Computed values

When a Ga atom (bonded to 5 O; 3.80 Å from the defect) at interstitial H (charge +1; as a hydroxyl; nearest metals Ga at 2.5 Å, In at 2.9 Å, In at 2.9 Å, Ga at 3.0 Å and Ga at 3.2 Å) in amorphous In-Ga oxide (In:Ga = 1:2) is calculated with r²SCAN (remark: not checked against measurements; a learned potential made the glass; the structure isn't a minimum in HSE06; without the cell's charged background, about 0.2 eV higher per unit of positive charge; with the core hole its sign may differ), the Ga 1s binding energy shift in the initial-state approximation, relative to the Ga mean in the pristine film is -0.38 eV and the Ga 1s BE shift (initial state only, same atom, defective minus pristine) is -0.07 eV. We ran r²SCAN on a Ga atom (bonded to 4 O; 2.99 Å from the defect) at interstitial H (charge +1; as a hydroxyl; nearest metals Ga at 2.3 Å, Ga at 2.4 Å, Ga at 2.7 Å, Ga at 2.9 Å and Ga at 3.0 Å) in amorphous oxide of Ga and Zn in the atomic ratio 5:1 (remark: not checked against measurements; a learned potential made the glass; without the cell's charged background, about 0.2 eV higher per unit of positive charge; with the core hole its sign may differ) and found that its Ga 1s binding energy shift in the initial-state approximation, relative to the Ga mean in the pristine film is 0.02 eV and its Ga 1s BE shift (initial state only, same atom, defective minus pristine) is 0.10 eV. We ran r²SCAN on a Ga atom (bonded to 4 O; 3.50 Å from the defect) at an O vacancy holding one H (charge -1; as H on metal; the missing O was bonded to 1 In and 2 Ga; nearest metals Ga at 1.7 Å, Ga at 2.1 Å, Ga at 2.5 Å, In at 3.2 Å and In at 3.4 Å) in a-InGaZnO (In:Ga:Zn = 1:2:1) (remark: not checked against measurements; a learned potential made the glass; metals trap two of the electrons, and in HSE06 such forms are almost never as stable as charge +1; includes a lasting rearrangement of the glass; without the cell's charged background, about 0.2 eV higher per unit of positive charge; with the core hole its sign may differ) and found that its Ga 1s binding energy shift in the initial-state approximation, relative to the Ga mean in the pristine film is 0.23 eV and its Ga 1s BE shift (initial state only, same atom, defective minus pristine) is 0.01 eV. We ran r²SCAN on a Ga atom (bonded to 4 O; 3.64 Å from the defect) at interstitial H (charge +1; as a hydroxyl; nearest metals Zn at 2.3 Å, Zn at 2.4 Å, Zn at 2.5 Å, Zn at 2.6 Å and In at 2.8 Å) in a-InGaZnO (In:Ga:Zn = 1:3:6) (remark: not checked against measurements; a learned potential made the glass; includes a lasting rearrangement of the glass; without the cell's charged background, about 0.2 eV higher per unit of positive charge; with the core hole its sign may differ) and found that its Ga 1s binding energy shift in the initial-state approximation, relative to the Ga mean in the pristine film is -0.16 eV and its Ga 1s BE shift (initial state only, same atom, defective minus pristine) is -0.32 eV. When a Ga atom (bonded to 4 O; 3.51 Å from the defect) at an O vacancy (charge +2; the missing O was bonded to 4 Ga; nearest metals Ga at 2.0 Å, Ga at 2.1 Å, Ga at 2.5 Å, Ga at 2.7 Å and Ga at 3.1 Å) in amorphous Ga2O3 is calculated with r²SCAN (remark: not checked against measurements; a learned potential made the glass; without the cell's charged background, about 0.2 eV higher per unit of positive charge; with the core hole its sign may differ), the Ga 1s binding energy shift in the initial-state approximation, relative to the Ga mean in the pristine film is 0.17 eV and the Ga 1s BE shift (initial state only, same atom, defective minus pristine) is 0.24 eV. When a Ga atom (with a share of the trapped electrons; neighbours O at 1.96, 1.96 and 1.96 Å; nearest metal In at 2.67 Å; 1.53 Å from the defect) at an O vacancy with one H 2.0 Å away (charge -1; as H on metal; the missing O was bonded to 1 In and 2 Ga; the metals nearest to the vacant site are Ga at 1.5 Å, In at 1.6 Å, Ga at 2.3 Å, Ga at 3.3 Å and Zn at 3.6 Å) in a-InGaZnO (In:Ga:Zn = 1:4:1) is calculated with r²SCAN (remark: not checked against measurements; a learned potential made the glass; metals trap two of the electrons, and in HSE06 such forms are almost never as stable as charge +1; without the cell's charged background, about 0.2 eV higher per unit of positive charge; with the core hole its sign may differ), the Ga 1s binding energy shift in the initial-state approximation, relative to the Ga mean in the pristine film is 0.70 eV and the Ga 1s BE shift (initial state only, same atom, defective minus pristine) is -0.01 eV. When a Ga atom (bonded to 4 O; 3.67 Å from the defect) at an O vacancy (charge +2; the missing O was bonded to 3 In and 1 Ga; nearest metals In at 2.0 Å, In at 2.0 Å, Ga at 2.2 Å, In at 2.6 Å and Ga at 3.7 Å) in amorphous oxide of In and Ga in the atomic ratio 3:1 is calculated with r²SCAN (remark: not checked against measurements; a learned potential made the glass; without the cell's charged background, about 0.2 eV higher per unit of positive charge; with the core hole its sign may differ), the Ga 1s binding energy shift in the initial-state approximation, relative to the Ga mean in the pristine film is 0.21 eV and the Ga 1s BE shift (initial state only, same atom, defective minus pristine) is 0.08 eV. When a Ga atom (bonded to 4 O; 3.51 Å from the defect) at interstitial H (charge -1; as H on metal; nearest metals Zn at 1.6 Å, Zn at 1.8 Å, Ga at 3.1 Å, Ga at 3.1 Å and Zn at 3.3 Å) in amorphous oxide of Ga and Zn in the atomic ratio 1:1 is calculated with r²SCAN (remark: not checked against measurements; a learned potential made the glass; usually not the lowest form at this charge; without the cell's charged background, about 0.2 eV higher per unit of positive charge; with the core hole its sign may differ), the Ga 1s binding energy shift in the initial-state approximation, relative to the Ga mean in the pristine film is -0.20 eV and the Ga 1s BE shift (initial state only, same atom, defective minus pristine) is 0.08 eV. We ran r²SCAN on a Ga atom (bonded to 4 O; 2.95 Å from the defect) at interstitial H (charge -1; as a hydroxyl; nearest metals Ga at 2.3 Å, In at 2.8 Å, In at 2.8 Å, In at 2.9 Å and Ga at 2.9 Å) in amorphous In-Ga-Zn oxide (In:Ga:Zn = 2:3:1) (remark: not checked against measurements; a learned potential made the glass; metals trap two of the electrons, and in HSE06 such forms are almost never as stable as charge +1; includes a lasting rearrangement of the glass; without the cell's charged background, about 0.2 eV higher per unit of positive charge; with the core hole its sign may differ) and found that its Ga 1s binding energy shift in the initial-state approximation, relative to the Ga mean in the pristine film is -0.29 eV and its Ga 1s BE shift (initial state only, same atom, defective minus pristine) is 0.21 eV. We ran r²SCAN on a Ga atom (bonded to 4 O; 3.62 Å from the defect) at interstitial H (charge +1; as a hydroxyl; nearest metals In at 2.5 Å, In at 2.7 Å, In at 2.8 Å, Zn at 2.9 Å and Zn at 3.1 Å) in a-InGaZnO (In:Ga:Zn = 2:1:3) (remark: not checked against measurements; a learned potential made the glass; without the cell's charged background, about 0.2 eV higher per unit of positive charge; with the core hole its sign may differ) and found that its Ga 1s binding energy shift in the initial-state approximation, relative to the Ga mean in the pristine film is 0.05 eV and its Ga 1s BE shift (initial state only, same atom, defective minus pristine) is 0.04 eV. When a Ga atom (bonded to 4 O; 3.56 Å from the defect) at an O vacancy with one H 3.2 Å away (charge -1; as H on metal; the missing O was bonded to 3 In and 1 Ga; the metals nearest to the vacant site are Ga at 1.7 Å, In at 1.8 Å, In at 2.5 Å, Ga at 3.6 Å and Ga at 3.7 Å) in amorphous In-Ga oxide (In:Ga = 1:1) is calculated with r²SCAN (remark: not checked against measurements; a learned potential made the glass; metals trap two of the electrons, and in HSE06 such forms are almost never as stable as charge +1; without the cell's charged background, about 0.2 eV higher per unit of positive charge; with the core hole its sign may differ), the Ga 1s binding energy shift in the initial-state approximation, relative to the Ga mean in the pristine film is -0.13 eV and the Ga 1s BE shift (initial state only, same atom, defective minus pristine) is -0.19 eV. We ran r²SCAN on a Ga atom (neighbours O at 1.85, 1.90 and 1.98 Å; H at 1.57 Å; nearest metal Ga at 3.10 Å; 1.57 Å from the defect) at interstitial H (charge -1; as H on metal; nearest metals Ga at 1.6 Å, In at 2.5 Å, In at 2.8 Å, In at 3.0 Å and Ga at 3.2 Å) in amorphous oxide of In and Ga in the atomic ratio 2:1 (remark: not checked against measurements; a learned potential made the glass; usually not the lowest form at this charge; without the cell's charged background, about 0.2 eV higher per unit of positive charge; with the core hole its sign may differ) and found that its Ga 1s binding energy shift in the initial-state approximation, relative to the Ga mean in the pristine film is -0.18 eV and its Ga 1s BE shift (initial state only, same atom, defective minus pristine) is -0.60 eV. We ran r²SCAN on a Ga atom (bonded to 4 O; 3.48 Å from the defect) at interstitial H (charge -1; as H on metal; nearest metals Ga at 1.5 Å, In at 2.5 Å, Ga at 2.8 Å, Ga at 2.9 Å and Ga at 3.2 Å) in amorphous oxide of In and Ga in the atomic ratio 1:5 (remark: not checked against measurements; a learned potential made the glass; usually not the lowest form at this charge; without the cell's charged background, about 0.2 eV higher per unit of positive charge; with the core hole its sign may differ) and found that its Ga 1s binding energy shift in the initial-state approximation, relative to the Ga mean in the pristine film is 0.39 eV and its Ga 1s BE shift (initial state only, same atom, defective minus pristine) is 0.02 eV. When a Ga atom (bonded to 4 O; 3.44 Å from the defect) at interstitial H (charge -1; as H on metal; nearest metals Zn at 1.8 Å, In at 1.8 Å, In at 2.7 Å, Zn at 3.3 Å and Zn at 3.3 Å) in amorphous In-Ga-Zn oxide (In:Ga:Zn = 3:2:1) is calculated with r²SCAN (remark: not checked against measurements; a learned potential made the glass; usually not the lowest form at this charge; without the cell's charged background, about 0.2 eV higher per unit of positive charge; with the core hole its sign may differ), the Ga 1s binding energy shift in the initial-state approximation, relative to the Ga mean in the pristine film is 0.17 eV and the Ga 1s BE shift (initial state only, same atom, defective minus pristine) is 0.22 eV. When a Ga atom (bonded to 5 O; to 4 O without the defect; 3.93 Å from the defect) at an O vacancy (charge 0; the missing O was bonded to 2 Ga and 2 Zn; nearest metals Zn at 2.1 Å, Ga at 2.2 Å, Ga at 2.2 Å, Zn at 2.3 Å and Ga at 3.5 Å) in amorphous oxide of Ga and Zn in the atomic ratio 2:1 is calculated with r²SCAN (remark: not checked against measurements; a learned potential made the glass; with the core hole its sign may differ), the Ga 1s binding energy shift in the initial-state approximation, relative to the Ga mean in the pristine film is 0.34 eV and the Ga 1s BE shift (initial state only, same atom, defective minus pristine) is -0.22 eV. We ran r²SCAN on a Ga atom (bonded to 5 O; to 4 O without the defect; 3.46 Å from the defect) at an O vacancy holding one H (charge -1; as H on metal; the missing O was bonded to 4 Zn; nearest metals Zn at 1.8 Å, Zn at 1.9 Å, Zn at 2.1 Å, Zn at 2.1 Å and Ga at 3.5 Å) in a-InGaZnO (In:Ga:Zn = 5:1:6) (remark: not checked against measurements; a learned potential made the glass; it may ionize in a larger cell; metals trap two of the electrons, and in HSE06 such forms are almost never as stable as charge +1; without the cell's charged background, about 0.2 eV higher per unit of positive charge; with the core hole its sign may differ) and found that its Ga 1s binding energy shift in the initial-state approximation, relative to the Ga mean in the pristine film is -0.31 eV and its Ga 1s BE shift (initial state only, same atom, defective minus pristine) is -0.13 eV. When a Ga atom (bonded to 4 O; 3.80 Å from the defect) at an O vacancy holding two H (charge 0; as two H on metals; the missing O was bonded to 1 Ga and 3 Zn; nearest metals Zn at 2.0 Å, Ga at 2.2 Å, Zn at 2.3 Å, Zn at 2.3 Å and Ga at 3.3 Å) in amorphous oxide of Ga and Zn in the atomic ratio 1:2 is calculated with r²SCAN (remark: not checked against measurements; a learned potential made the glass; with the core hole its sign may differ), the Ga 1s binding energy shift in the initial-state approximation, relative to the Ga mean in the pristine film is -0.04 eV and the Ga 1s BE shift (initial state only, same atom, defective minus pristine) is 0.27 eV. We ran r²SCAN on a Ga atom (bonded to 4 O; to 5 O without the defect; 2.03 Å from the defect) at an O vacancy (charge +2; the missing O was bonded to 2 In and 1 Ga; nearest metals Ga at 2.0 Å, In at 2.2 Å, In at 2.5 Å, Ga at 3.3 Å and Zn at 3.6 Å) in a-InGaZnO (In:Ga:Zn = 2:1:2) (remark: not checked against measurements; a learned potential made the glass; includes a lasting rearrangement of the glass; without the cell's charged background, about 0.2 eV higher per unit of positive charge; with the core hole its sign may differ) and found that its Ga 1s binding energy shift in the initial-state approximation, relative to the Ga mean in the pristine film is -0.07 eV and its Ga 1s BE shift (initial state only, same atom, defective minus pristine) is 0.28 eV. We ran r²SCAN on a Ga atom (bonded to 4 O; 3.23 Å from the defect) at interstitial H (charge -1; as a hydroxyl; nearest metals Zn at 2.5 Å, Zn at 2.5 Å, Zn at 2.5 Å, Zn at 2.8 Å and Ga at 3.2 Å) in a-InGaZnO (In:Ga:Zn = 1:1:4) (remark: not checked against measurements; a learned potential made the glass; it may ionize in a larger cell; metals trap two of the electrons, and in HSE06 such forms are almost never as stable as charge +1; without the cell's charged background, about 0.2 eV higher per unit of positive charge; with the core hole its sign may differ) and found that its Ga 1s binding energy shift in the initial-state approximation, relative to the Ga mean in the pristine film is -0.04 eV and its Ga 1s BE shift (initial state only, same atom, defective minus pristine) is -0.11 eV. When a Ga atom (bonded to 4 O; 3.14 Å from the defect) at an O vacancy with one H 2.3 Å away (charge -1; as H on metal; the missing O was bonded to 2 In and 2 Zn; the metals nearest to the vacant site are Zn at 1.6 Å, In at 1.8 Å, Zn at 1.9 Å, In at 2.3 Å and Ga at 3.4 Å) in non-crystalline InGaZnO4 formed by cooling at 270 kelvin per picosecond is calculated with r²SCAN (remark: not checked against measurements; a learned potential made the glass; it may ionize in a larger cell; metals trap two of the electrons, and in HSE06 such forms are almost never as stable as charge +1; without the cell's charged background, about 0.2 eV higher per unit of positive charge; with the core hole its sign may differ), the Ga 1s binding energy shift in the initial-state approximation, relative to the Ga mean in the pristine film is 0.11 eV and the Ga 1s BE shift (initial state only, same atom, defective minus pristine) is -0.16 eV. When a Ga atom (bonded to 4 O; 2.65 Å from the defect) at interstitial H (charge +1; as a hydroxyl; nearest metals In at 2.6 Å, Ga at 2.7 Å, In at 2.7 Å, In at 2.9 Å and In at 3.0 Å) in amorphous In-Ga-Zn oxide (In:Ga:Zn = 3:1:1) is calculated with r²SCAN (remark: not checked against measurements; a learned potential made the glass; without the cell's charged background, about 0.2 eV higher per unit of positive charge; with the core hole its sign may differ), the Ga 1s binding energy shift in the initial-state approximation, relative to the Ga mean in the pristine film is 0.32 eV and the Ga 1s BE shift (initial state only, same atom, defective minus pristine) is 0.29 eV. When a Ga atom (bonded to 4 O; 3.80 Å from the defect) at an O vacancy with one H 4.4 Å away (charge -1; as H on metal; the missing O was bonded to 3 In; the metals nearest to the vacant site are In at 1.5 Å, In at 2.2 Å, Ga at 2.5 Å, In at 2.7 Å and In at 3.5 Å) in amorphous In-Ga-Zn oxide (In:Ga:Zn = 3:1:2) is calculated with r²SCAN (remark: not checked against measurements; a learned potential made the glass; it may ionize in a larger cell; metals trap two of the electrons, and in HSE06 such forms are almost never as stable as charge +1; includes a lasting rearrangement of the glass; without the cell's charged background, about 0.2 eV higher per unit of positive charge; with the core hole its sign may differ), the Ga 1s binding energy shift in the initial-state approximation, relative to the Ga mean in the pristine film is -0.31 eV and the Ga 1s BE shift (initial state only, same atom, defective minus pristine) is -0.06 eV. When a Ga atom (bonded to 4 O; 3.59 Å from the defect) at interstitial H (charge -1; as H on metal; nearest metals Zn at 1.7 Å, Zn at 1.8 Å, Zn at 2.8 Å, Zn at 3.3 Å and Zn at 3.4 Å) in amorphous Ga-Zn oxide (Ga:Zn = 1:5) is calculated with r²SCAN (remark: not checked against measurements; a learned potential made the glass; usually not the lowest form at this charge; without the cell's charged background, about 0.2 eV higher per unit of positive charge; with the core hole its sign may differ), the Ga 1s binding energy shift in the initial-state approximation, relative to the Ga mean in the pristine film is -0.04 eV and the Ga 1s BE shift (initial state only, same atom, defective minus pristine) is -0.10 eV.